{"formula": "orthorhombic ThTc intermetallic", "sg": "#63", "xc": "r2SCAN meta-GGA", "remark": "the magnetic order is undecided", "maximum magnetic moment on an individual atom [μB]": 0.25, "magnetisation μ_0M [T]": 0.07, "absolute value of the spin polarization at E_F [%]": 13, "E(lowest non-FM order) − E(FM) [meV per magnetic atom]": 0.0}
{"formula": "tetragonal Mn3Rh2Ir2 intermetallic", "sg": "#139", "xc": "r2SCAN meta-GGA", "maximum magnetic moment on an individual atom [μB]": 3.51, "magnetisation μ_0M [T]": 0.00, "absolute value of the spin polarization at E_F [%]": 0.00, "E(lowest non-FM order) − E(FM) [meV per magnetic atom]": -206}